Relaxed structures from a DFT study of Sn on Hf's site next to W on Hf's site in HfO2 (P21/c)

They can include metastable forms and reference structures, such as a clean host or a free molecule. Learned potentials proposed many of the starting structures, and made any amorphous part.

A periodic cell (Hf46O96SnW, charge +2), relaxed in r2SCAN:
144
Lattice="-4.2421 10.3633 -5.2226 4.2421 10.3633 5.2226 11.0983 -5.1817 -5.2226" pbc="T T T"
W 7.735 7.504 -8.955
O 6.206 6.625 -8.175
O 6.638 4.062 -7.7
O 6.719 9.076 -7.737
O 8.379 6.9 -7.121
O 8.493 1.741 -7.022
O 3.409 6.876 -7.046
Hf 5.087 2.809 -6.746
Hf -0.034 7.993 -6.741
Hf 5.094 8.006 -6.75
Hf 7.327 0.223 -6.303
Hf 2.199 5.398 -6.316
Hf 2.199 10.58 -6.311
Hf 7.317 10.573 -6.302
Sn 7.362 5.314 -6.211
O 9.097 -0.851 -6.021
O 3.91 4.292 -6.018
O 9.094 4.319 -6.018
O -1.215 9.516 -5.981
O 3.916 9.49 -6.025
O 9.026 9.47 -6.031
O 5.787 6.471 -5.433
O 10.923 -3.836 -5.349
O 5.754 1.335 -5.336
O 10.875 1.29 -5.335
O 0.632 6.519 -5.338
O 10.839 6.517 -5.336
O 0.606 11.688 -5.325
O 5.743 11.695 -5.326
O 10.853 11.697 -5.342
O 6.254 3.834 -5.105
O 1.108 9.031 -5.098
O 6.222 9.017 -5.114
O 8.07 0.867 -4.406
O 2.957 6.059 -4.427
O 8.101 6.071 -4.415
O 2.924 11.224 -4.404
O 8.056 11.224 -4.414
O -2.241 11.341 -4.362
Hf 9.75 15.328 -4.164
Hf 9.769 -0.217 -4.11
Hf 9.816 4.949 -4.101
Hf 4.654 4.955 -4.137
Hf -0.41 10.129 -4.113
Hf 4.658 10.15 -4.127
Hf 9.781 10.16 -4.128
Hf 6.888 2.367 -3.685
Hf 11.995 2.358 -3.69
Hf 1.775 7.55 -3.71
Hf 6.898 7.568 -3.705
Hf 11.987 7.56 -3.703
Hf 1.76 12.733 -3.7
Hf 6.874 12.734 -3.699
Hf 12.005 12.746 -3.705
O 8.577 -1.688 -3.398
O 3.473 3.468 -3.407
O 8.606 3.461 -3.411
O 3.485 8.638 -3.416
O 8.609 8.649 -3.413
O -1.648 8.69 -3.398
O -1.804 13.75 -3.432
O 3.463 13.831 -3.413
O 8.617 13.813 -3.433
O 5.316 6.447 -2.761
O 10.418 1.239 -2.709
O 5.307 1.256 -2.719
O 0.196 6.449 -2.734
O 10.428 6.438 -2.714
O 0.149 11.621 -2.723
O 5.297 11.626 -2.721
O 10.436 11.655 -2.727
O 5.302 16.81 -2.717
O 5.789 -1.259 -2.487
O 0.672 3.93 -2.462
O 5.794 3.923 -2.498
O 10.926 3.913 -2.49
O 0.693 9.108 -2.508
O 5.804 9.112 -2.504
O 10.922 9.124 -2.494
O 0.564 14.27 -2.515
O 5.79 14.288 -2.496
O 2.501 1.705 -1.798
O 7.62 1.72 -1.791
O 12.734 1.717 -1.793
O 2.513 6.887 -1.805
O 7.619 6.909 -1.806
O 12.735 6.909 -1.806
O 2.474 12.101 -1.795
O 7.622 12.085 -1.808
O 2.491 17.276 -1.798
Hf -0.904 2.798 -1.552
Hf 4.228 2.796 -1.526
Hf 9.34 2.804 -1.51
Hf -0.871 7.97 -1.523
Hf 4.24 7.991 -1.533
Hf 9.339 7.999 -1.515
Hf -0.911 13.144 -1.495
Hf 4.216 13.173 -1.52
Hf 1.316 0.189 -1.147
Hf 1.358 5.412 -1.1
Hf 6.452 5.393 -1.099
Hf 11.544 5.403 -1.086
Hf 1.329 10.577 -1.087
Hf 6.441 10.584 -1.089
Hf 1.314 15.76 -1.095
O 3.035 4.283 -0.785
O 8.165 4.313 -0.804
O 13.293 4.333 -0.824
O 3.046 9.494 -0.823
O 8.161 9.495 -0.799
O 3.031 14.683 -0.811
O 4.846 6.483 -0.118
O 9.98 6.521 -0.106
O 4.863 11.694 -0.115
O 5.357 3.838 0.116
O 10.48 3.852 0.118
O 0.254 9.004 0.117
O 5.357 9.012 0.101
O 10.486 9.037 0.115
O 0.242 14.205 0.106
O 5.348 14.214 0.123
O 0.254 19.402 0.114
O 0.3 3.707 0.228
O 2.06 6.009 0.825
O 7.179 6.052 0.803
O 12.303 6.069 0.793
O 2.049 11.215 0.812
O 7.182 11.24 0.807
O 2.065 16.433 0.802
Hf 3.791 4.972 1.069
Hf 8.9 4.967 1.094
Hf 3.779 10.137 1.07
Hf 8.902 10.15 1.089
Hf 3.786 15.336 1.083
Hf 6.01 7.549 1.515
Hf 11.111 7.563 1.529
Hf 6.004 12.735 1.521
O 2.62 8.613 1.79
O 7.712 8.657 1.822
O 2.614 13.82 1.793
O 4.437 6.432 2.487
O 4.425 11.611 2.486
O 4.922 9.107 2.712
Hf 3.351 7.98 3.694

A periodic cell (Hf46O96SnW, charge +1, net moment 1 μB), relaxed in r2SCAN:
144
Lattice="-4.2421 10.3633 -5.2226 4.2421 10.3633 5.2226 11.0983 -5.1817 -5.2226" pbc="T T T"
Hf 7.708 7.514 -8.942
O 6.016 6.435 -8.082
O 6.635 4.027 -7.74
O 6.654 9.095 -7.726
O 8.471 1.749 -7.019
O 3.359 6.913 -7.026
O 8.397 6.887 -7.042
Hf 5.088 7.986 -6.758
Hf 5.105 2.813 -6.724
Hf -0.025 7.983 -6.747
Hf 7.311 0.224 -6.304
Hf 2.196 5.399 -6.31
Hf 2.198 10.575 -6.306
Hf 7.303 10.574 -6.312
Sn 7.344 5.344 -6.241
O 9.03 -0.859 -6.04
O 3.919 4.31 -6.03
O 9.066 4.31 -6.017
O -1.213 9.476 -6.025
O 3.919 9.49 -6.027
O 9.022 9.497 -6.028
O 10.818 -3.894 -5.35
O 5.773 6.489 -5.389
O 5.738 1.347 -5.328
O 10.855 1.326 -5.336
O 0.626 6.514 -5.333
O 10.844 6.516 -5.334
O 0.623 11.696 -5.334
O 5.744 11.704 -5.327
O 10.867 11.714 -5.336
O 6.259 3.842 -5.122
O 1.112 9.029 -5.112
O 6.228 9.025 -5.106
O 8.056 0.871 -4.413
O 8.071 6.047 -4.385
O 2.949 6.057 -4.417
O -2.177 11.232 -4.435
O 2.936 11.228 -4.41
O 8.068 11.264 -4.419
Hf 9.775 -0.219 -4.138
Hf 4.654 4.968 -4.135
Hf 9.802 4.965 -4.111
Hf -0.457 10.147 -4.136
Hf 4.653 10.14 -4.131
Hf 9.776 10.157 -4.134
W 9.761 15.327 -4.144
Hf 6.891 2.37 -3.684
Hf 11.992 2.368 -3.698
Hf 1.761 7.558 -3.698
Hf 6.888 7.565 -3.698
Hf 11.986 7.564 -3.706
Hf 1.757 12.733 -3.697
Hf 6.863 12.738 -3.712
Hf 12.007 12.735 -3.693
O 8.572 -1.695 -3.418
O 3.489 3.462 -3.421
O 8.615 3.454 -3.413
O -1.635 8.646 -3.414
O 3.48 8.64 -3.414
O 8.6 8.656 -3.414
O -1.664 13.798 -3.415
O 3.483 13.822 -3.421
O 8.67 13.895 -3.444
O 5.312 1.252 -2.718
O 10.423 1.254 -2.721
O 0.187 6.438 -2.725
O 5.312 6.447 -2.744
O 10.417 6.448 -2.714
O 0.178 11.617 -2.721
O 5.318 11.63 -2.735
O 10.416 11.656 -2.726
O 5.298 16.799 -2.725
O 5.797 -1.266 -2.501
O 0.682 3.927 -2.504
O 5.8 3.929 -2.501
O 10.93 3.936 -2.482
O 0.684 9.105 -2.498
O 5.795 9.115 -2.493
O 10.908 9.127 -2.499
O 0.654 14.275 -2.493
O 5.808 14.289 -2.503
O 2.507 1.718 -1.812
O 7.623 1.725 -1.791
O 12.721 1.741 -1.785
O 2.503 6.898 -1.801
O 7.621 6.92 -1.791
O 12.724 6.906 -1.8
O 2.503 12.084 -1.804
O 7.632 12.116 -1.827
O 2.497 17.26 -1.804
Hf -0.897 2.808 -1.532
Hf 4.23 2.807 -1.523
Hf 9.34 2.811 -1.518
Hf -0.877 7.983 -1.522
Hf 4.224 7.991 -1.519
Hf 9.341 8.003 -1.518
Hf -0.931 13.152 -1.528
Hf 4.221 13.173 -1.524
Hf 1.334 0.226 -1.099
Hf 1.329 5.393 -1.09
Hf 6.444 5.404 -1.09
Hf 11.549 5.41 -1.088
Hf 1.324 10.582 -1.088
Hf 6.446 10.591 -1.093
Hf 1.321 15.751 -1.093
O 3.043 4.303 -0.802
O 8.177 4.328 -0.811
O 3.041 9.49 -0.799
O 8.167 9.514 -0.815
O 3.043 14.676 -0.809
O 13.317 4.359 -0.738
O 4.868 6.512 -0.115
O 10.034 6.519 -0.098
O 4.868 11.7 -0.12
O 0.233 3.819 0.102
O 5.362 3.846 0.115
O 10.495 3.856 0.119
O 0.249 9.023 0.12
O 5.361 9.036 0.12
O 10.469 9.037 0.115
O 0.232 14.212 0.11
O 5.359 14.214 0.108
O 0.171 19.433 0.169
O 2.063 6.041 0.819
O 7.186 6.053 0.808
O 12.384 6.053 0.822
O 2.061 11.234 0.81
O 7.186 11.244 0.797
O 2.062 16.413 0.814
Hf 3.774 4.943 1.094
Hf 8.898 4.965 1.094
Hf 3.785 10.15 1.09
Hf 8.897 10.15 1.092
Hf 3.79 15.329 1.087
Hf 6.001 7.552 1.523
Hf 11.12 7.571 1.537
Hf 6.005 12.743 1.516
O 7.719 8.644 1.802
O 2.599 8.658 1.831
O 2.609 13.821 1.8
O 4.42 6.434 2.499
O 4.436 11.623 2.491
O 4.92 9.097 2.748
Hf 3.352 7.975 3.699

A periodic cell (Hf46O96SnW, net moment 2 μB), relaxed in r2SCAN:
144
Lattice="-4.2421 10.3633 -5.2226 4.2421 10.3633 5.2226 11.0983 -5.1817 -5.2226" pbc="T T T"
Hf 7.736 7.546 -8.924
O 6.143 6.463 -7.956
O 6.669 3.97 -7.701
O 6.667 9.118 -7.729
O 8.481 1.732 -7.018
O 3.376 6.917 -7.013
O 8.47 6.897 -7.041
Hf 5.094 2.818 -6.744
Hf -0.022 7.989 -6.746
Hf 5.115 7.99 -6.744
Hf 7.303 0.222 -6.31
Hf 2.202 5.406 -6.31
Sn 7.337 5.38 -6.26
Hf 2.204 10.578 -6.303
Hf 7.311 10.577 -6.311
O 9.025 -0.86 -6.039
O 3.93 4.331 -6.03
O 9.059 4.321 -6.02
O -1.198 9.493 -6.032
O 3.932 9.498 -6.031
O 9.041 9.509 -6.041
O 10.847 -3.847 -5.339
O 5.734 1.343 -5.333
O 10.853 1.335 -5.335
O 0.627 6.517 -5.335
O 5.775 6.538 -5.289
O 10.863 6.518 -5.334
O 0.628 11.696 -5.334
O 5.741 11.696 -5.333
O 10.847 11.696 -5.333
O 6.242 3.854 -5.108
O 1.117 9.029 -5.107
O 6.261 9.019 -5.113
O 8.046 0.865 -4.413
O 2.939 6.05 -4.406
O 8.068 6.078 -4.405
O -2.178 11.228 -4.422
O 2.946 11.225 -4.409
O 8.049 11.235 -4.411
Hf 9.772 -0.214 -4.137
Hf 4.66 4.97 -4.125
Hf 9.778 4.977 -4.117
Hf -0.458 10.146 -4.132
Hf 4.676 10.125 -4.136
Hf 9.755 10.143 -4.139
Hf 9.769 15.343 -4.128
Hf 6.883 2.374 -3.694
Hf 11.988 2.374 -3.699
W 6.852 7.547 -3.676
Hf 1.761 7.559 -3.694
Hf 11.991 7.558 -3.704
Hf 1.766 12.731 -3.697
Hf 6.876 12.738 -3.698
Hf 11.99 12.739 -3.697
O 8.595 -1.718 -3.42
O 3.488 3.452 -3.426
O 8.601 3.456 -3.417
O -1.63 8.639 -3.418
O 3.477 8.644 -3.411
O 8.543 8.629 -3.444
O -1.635 13.807 -3.42
O 3.483 13.827 -3.421
O 8.611 13.815 -3.424
O 5.306 1.254 -2.722
O 10.413 1.261 -2.725
O 0.189 6.437 -2.724
O 5.287 6.45 -2.72
O 10.417 6.446 -2.722
O 0.192 11.616 -2.724
O 5.307 11.608 -2.723
O 10.416 11.63 -2.725
O 5.306 16.802 -2.725
O 5.795 -1.256 -2.495
O 0.683 3.926 -2.502
O 5.792 3.927 -2.498
O 10.912 3.932 -2.492
O 0.683 9.105 -2.495
O 5.821 9.089 -2.517
O 10.872 9.111 -2.503
O 0.675 14.282 -2.495
O 5.8 14.29 -2.497
O 7.6 6.895 -1.87
O 2.502 1.721 -1.805
O 7.615 1.727 -1.797
O 12.723 1.733 -1.796
O 2.5 6.908 -1.792
O 12.721 6.918 -1.797
O 2.504 12.09 -1.799
O 7.615 12.096 -1.795
O 2.503 17.26 -1.808
Hf -0.892 2.813 -1.525
Hf 4.222 2.801 -1.523
Hf 9.34 2.807 -1.521
Hf -0.89 7.989 -1.521
Hf 4.225 7.989 -1.524
Hf 9.331 7.987 -1.536
Hf -0.906 13.158 -1.52
Hf 4.225 13.173 -1.523
Hf 1.324 0.215 -1.089
Hf 1.326 5.397 -1.087
Hf 6.433 5.391 -1.092
Hf 11.554 5.404 -1.086
Hf 1.326 10.579 -1.088
Hf 6.442 10.579 -1.092
Hf 1.317 15.757 -1.087
O 3.048 4.312 -0.81
O 8.163 4.321 -0.814
O 13.277 4.327 -0.814
O 3.051 9.502 -0.81
O 8.157 9.487 -0.814
O 3.046 14.678 -0.809
O 4.864 6.511 -0.112
O 9.97 6.525 -0.121
O 4.869 11.699 -0.113
O 0.239 3.847 0.106
O 5.363 3.846 0.113
O 10.473 3.849 0.116
O 0.244 9.03 0.119
O 5.362 9.028 0.106
O 10.471 9.032 0.111
O 0.243 14.21 0.117
O 5.362 14.212 0.112
O 0.24 19.391 0.121
O 2.06 6.038 0.818
O 12.279 6.046 0.816
O 7.191 6.067 0.784
O 2.067 11.229 0.817
O 7.18 11.226 0.806
O 2.065 16.417 0.81
Hf 3.783 4.956 1.094
Hf 8.903 4.968 1.086
Hf 3.788 10.145 1.088
Hf 8.901 10.146 1.09
Hf 3.789 15.331 1.086
Hf 6.001 7.554 1.523
Hf 11.118 7.564 1.529
Hf 6.004 12.736 1.52
O 2.616 8.634 1.798
O 7.723 8.641 1.802
O 2.608 13.826 1.801
O 4.43 6.434 2.499
O 4.43 11.621 2.498
O 4.924 9.105 2.725
Hf 3.347 7.991 3.704
